DFT results

Calculations on Hg3ZnSe4 in R3m (+2% biaxial strain in the (11-20) plane, other dimensions held) with r2SCAN+D4 yield a theoretical band gap of 0.00 eV.
With DFT-PBEsol, we obtain for rhombohedral Zn4AgAu3 in #166 an electronic DOS in a window of about ±0.2 eV centered on the Fermi energy of 0.238 states/eV per atom.
Calculations on tetragonal ordered Mg0.2Cd0.8S in #82 with PET-OMAD-S+D3(BJ) (machine-learned potential) yield a mean atomic volume of 23.6 Å³ per atom.
Calculations on Mg2CdZnSe4 in R3m with PBEsol+D3(BJ) yield an electron effective mass m* of 0.13 m₀.
Calculations on YScAg3 in Cmcm with DFT-PBEsol yield a formation enthalpy of -0.30 eV per atom.
With PET-OMAD-S+D3(BJ) (machine-learned potential), we obtain for monoclinic Cd6SeS3Te2 in #5 (+2.4% shear deformation between [100] and [010]) a lowest zone-centre optic mode frequency (negative when imaginary) of 30.08 cm⁻¹.
With DFT-HSE06, we obtain for Zn2GaAl2 in P-3m1 an electronic DOS in a window of about ±0.2 eV centered on the Fermi energy of 0.367 states/eV per atom.
With rSCAN, we obtain for orthorhombic CuNiRhZr in #47 an electronic DOS in a window of about ±0.2 eV centered on the Fermi energy of 0.303 states/eV per atom and a mean Fermi velocity ⟨vF⟩ of 3.033 10⁵ m/s.
With r2SCAN+SOC, we obtain for orthorhombic MoWTaHf in #35 a mean atomic volume of 17.4 Å³ per atom.
Calculations on rhombohedral manganese metasilicate (MnSiO3) in #148 with DFT-HSE06 yield a theoretical band gap of 5.28 eV.
With rVV10, we obtain for monoclinic GaIn3Te2Se2 in #8 a K0 of 24 GPa.
With optB88-vdW, we obtain for triclinic InTlBa2Br5Cl in #1 (remark: doubtful: it includes the strain energy of another functional's geometry) a formation enthalpy of -1.91 eV per atom.
Calculations on orthorhombic ZnHgCd2Te4 in #38 with Stillinger-Weber (force field) yield a mean atomic volume of 32.4 Å³ per atom.
With DFT-r2SCAN, we obtain for CaY2AlO in P4/mmm a ρ(300 K) of 28.6 uOhm cm.
With DFT-PBEsol, we obtain for tetragonal CuRh in #129 an ab-plane ρ × λ of 7.890 10⁻¹⁶ Ω m² and a c-axis resistivity–mean free path product of 9.140 10⁻¹⁶ Ω m².
With DFT-r2SCAN, we obtain for monoclinic Al3GaPAs3 in #8 ((010) in-plane biaxial strain of -1.5%) (remark: without LO-TO splitting) a top zone-centre optical mode of 433 cm⁻¹.
With DFT-r2SCAN, we obtain for monoclinic AlGa3InAs2Sb3 in #8 an avg. distance from Ga to its 4 NNs of 2.573 angstrom and an avg. distance from In to its 4 NNs of 2.781 angstrom.
With r2SCAN+rVV10, we obtain for rhombohedral Zn3Hg2S2Te3 in #160 (+1% (10-10) biaxial strain, out-of-plane dimension fixed) an E(ε) − E(0) of 2.077 meV per atom and a mean in-plane stress (negative in compression) of 1.217 GPa.
With DFT-HSE06, we obtain for tetragonal silver gallium selenide (AgGaSe2) in #115 a mass per unit volume of 5.572 g/cm^3, an average nearest-neighbor distance of 2.492 angstrom, a lattice constant a of 3.963 angstrom, a lattice constant c of 6.366 angstrom and an average Ga-site bond length (4 nearest neighbors) of 2.438 angstrom. Experiment gives AgGaSe2 (chalcopyrite, I-42d) a density of 5.84 g/cm³ (X-ray).
Calculations on hexagonal AlAu2Ca in #194 with DFT-PBEsol yield a stiffness matrix element C33 of 71.00 GPa, a stiffness matrix element C44 of 40.13 GPa, a VRH Poisson's ratio of 0.281, a longitudinal wave velocity of the polycrystalline aggregate of 3.558 km s⁻¹, a shear sound speed (polycrystalline) of 1.965 km s⁻¹ and a Debye temperature from elastic constants of 239.5 K.
Calculations on trigonal ZnHg2Be3S6 in #156 with r2SCAN+SOC yield a theoretical lowest direct band-gap energy E_dir of 0.688 eV.
Calculations on cubic TaW3 in #223 with HSE12s yield a theoretical band gap of 0.00 eV.
Calculations on Au2CdSiTe4 in I-42m with DFT (LDA) (remark: doubtful: it includes the strain energy of another functional's geometry) yield a formation enthalpy of -0.04 eV per atom.
With SevenNet-l3i5 (machine-learned potential), we obtain for LuAl in Pm-3m (+0.8% uniaxial strain along [001]) an E(ε) − E(0) of 0.034 meV per atom and a uniaxial tensile stress (negative in compression) of 0.049 GPa.
Calculations on tetragonal V2WTaGe2 in #99 with PET-MAD-S 1.6 (machine-learned potential) (remark: doubtful: the cell is unstable against strain in DFT) yield a modulus of rigidity (Hill average) of 47.86 GPa, a Hill-averaged Young's modulus of 133.0 GPa, a stiffness matrix element C11 of 234.7 GPa, a stiffness matrix element C12 of 232.7 GPa, a stiffness matrix element C13 of 122.6 GPa and a stiffness matrix element C33 of 380.0 GPa.
Calculations on SrAg2SiS4 in I222 with DFT-PBEsol yield a mean atomic volume of 21.1 Å³ per atom.
Calculations on tetragonal SnHg2GeSb4 in #82 with DFT-r2SCAN yield a formation enthalpy of 0.04 eV per atom.
With DFT-r2SCAN, we obtain for tetragonal Cu2Nb in #139 (remark: without LO-TO splitting) a top zone-centre optical mode of 226 cm⁻¹.
With r2SCAN+D3(BJ)-ATM, we obtain for rhombohedral ScGa3O6 in #148 a static dielectric constant κ of 41.8.
Calculations on hexagonal CuPdLa2Ge2 in #187 with r2SCAN+SOC yield a mean atomic volume of 22.7 Å³ per atom.
Calculations on BaLaZn2Si2 in P-3m1 (+1% biaxial strain in the (0001) plane) with DFT-r2SCAN yield an electronic DOS in a window of about ±0.2 eV centered on the Fermi energy of 0.532 states/eV per atom, an E(ε) − E(0) of 2.175 meV per atom and a mean in-plane stress (negative in compression) of 1.408 GPa.
With DFT-PBEsol, we obtain for monoclinic Pd2Ni3Co in #10 a magnetic moment per atom of 0.74 μ_B/atom.